{"compound": "Zn at the Σ5 (001) twist GB in fcc Cu", "system": "Cu-site substitution at the loosest site, GB area per solute 0.64 nm²", "method": "r²SCAN", "remark": "this method missed its lab check", "segregation energy from a substitutional site in bulk Cu (negative if bound) [eV]": -0.12}